First-principles data

When Fe2ScO2(BO3) [Pbam, orthorhombic] is calculated with r2SCAN+U shifted to the HSE06 gap, the n_a(589 nm) is 2.03, the refractive index along the b axis at 589 nm is 1.99 and the refractive index at 589 nm for light polarized along c is 1.97.
We ran DFT-r2SCAN on Ni7Cu4Zn [P-1, triclinic] and found that its C44 is 66.1 GPa, its C55 is 65.1 GPa, its C66 is 90.9 GPa, its C14 is 1.5 GPa, its C15 is 36.1 GPa and its C16 is -1.3 GPa.
We ran r2SCAN+rVV10 on rock salt yttrium monobismuthide and found that its Y 4d partial density of states at the Fermi level per eV per Y atom is 0.14, its Bi 6s partial density of states at the Fermi level per eV per Bi atom is 0.00 and its Bi 6p partial density of states at the Fermi level per eV per Bi atom is 0.079.
When CaYMg2 [P4/mmm, tetragonal] is calculated with DFT-r2SCAN, the EFG tensor eigenvalue V_zz for Mg is 0.60 ×10²¹ V/m², the magnesium electric field gradient (EFG) asymmetry parameter is 0.95, the absolute value of eQV_zz/h at the magnesium nucleus is 2.87 MHz and the highest pure quadrupole resonance frequency of magnesium is 0.764 MHz.
We ran r2SCAN+rVV10 on RbKHgZnAs2 [P3m1, trigonal] and found that its Rb 4p electron count per atom (filled states) is 6.0, its occupied Rb 4p band center relative to the Fermi level is -12.28 eV, its K 3p electron count per atom (filled states) is 6.0, its occupied K 3p band center relative to the Fermi level is -14.86 eV, its Hg 5d electron count per atom (filled states) is 9.9 and its occupied Hg 5d band center relative to the Fermi level is -7.92 eV.
We ran DFT-r2SCAN on BaSr2 [Cmcm, orthorhombic] and found that its cell volume per atom is 60 Å^3/atom.
When beta-K2SO4-type Cs2SeO4 [Pnma] is calculated with DFT-r2SCAN, the m_h* along a is 6.1 m_0 and the m_h* along b is 19 m_0.
We ran r2SCAN+rVV10 on C22H16Cl2CuN8O8 [P-1, triclinic] and found that its average atomic basin volume of copper from Bader analysis is 9.9 Å^3, its average atomic basin volume of carbon from Bader analysis is 9.9 Å^3, its average atomic basin volume of oxygen from Bader analysis is 17.3 Å^3, its average atomic basin volume of nitrogen from Bader analysis is 12.7 Å^3, its average atomic basin volume of hydrogen from Bader analysis is 5.7 Å^3 and its average atomic basin volume of chlorine from Bader analysis is 5.4 Å^3.
When Sc2NiCu [Fm-3m, cubic] is calculated with DFT-r2SCAN, the R(450 nm) is 35 %, the R(550 nm) is 38 %, the R(633 nm) is 38 % and the R(650 nm) is 40 %.
We ran DFT-r2SCAN on MgPdAl2 [Pnma, orthorhombic] and found that its g(E_F) is 0.19 per eV per atom.
We ran DFT-r2SCAN on Y3Rh5Si2 [P4/mbm, tetragonal] and found that its interband contribution to ε_2 at 0.5 eV is 76, its interband contribution to ε_2 at 0.75 eV is 47, its interband contribution to ε_2 at 1 eV is 28, its interband contribution to ε_2 at 1.25 eV is 21, its interband contribution to ε_2 at 1.5 eV is 17 and its interband contribution to ε_2 at 2 eV is 13.
We ran DFT-r2SCAN on MgGe(SO4)3 [R3c, rhombohedral] and found that its in-plane (ab) electron effective mass is 0.52 m_0 and its m_e* along c is 0.38 m_0.
When SnSi2Se6 [C2/c, monoclinic] is calculated with r2SCAN+rVV10, the heat of formation is -0.4 eV atom⁻¹.
We ran r2SCAN+U on HfV3O9 [Cc, monoclinic] and found that its bulk modulus divided by modulus of rigidity is 1.45, its longitudinal elastic wave velocity (v_l) is 4.43 km/s, its sound velocity v_T (shear mode) is 2.66 km/s, its average sound velocity is 2.94 km/s, its Debye temperature is 342 K and its κ_min is 0.83 W m-1 K-1.
When K(NH3)2Br [C2/c, monoclinic] is calculated with r2SCAN+rVV10 shifted to the HSE06 gap, the n(0) is 1.59, the high-frequency dielectric constant is 2.52, the refractive index n (λ = 589 nm) is 1.61, the Δn (long-wavelength limit) is 0.037, the 589 nm birefringence is 0.041 and the reciprocal dispersive power is 42.
When AgCrF7 [Pnma] is calculated with r2SCAN shifted to the HSE06 gap, the computed blueshift of the absorption onset from the bandgap is 0.03 eV, the E_onset (direct absorption, α = 10/μm) is 2.42 eV, the coefficient of direct absorption for 589 nm light is 0.00 per μm and the η_max of an ideal 0.5 μm thick solar cell (direct transitions only) is 14.4 %.